Simulation summary

crystal, symmetry, case, method, remark, result
IrPbNaI6, No. 149, (0001) slab, r2SCAN, -, specific surface energy 0.0 J/m²
Al15Hg2Ag15O32, No. 12, -, r2SCAN, -, enthalpy of formation -2.0 eV/atom
Al14Ga8MnMg2Sr8Li7N31, No. 1, -, r2SCAN, the magnetic order is undecided, maximum on-site magnetic moment 3.76 Bohr magnetons; saturation magnetic polarisation Js 0.07 T; energetic preference for ferromagnetism over the lowest-lying alternative ordering 0.0 meV per magnetic atom
K15BaO(CN2)7(OH), No. 8, -, HSE06, -, calculated band gap including spin-orbit coupling 4.59 eV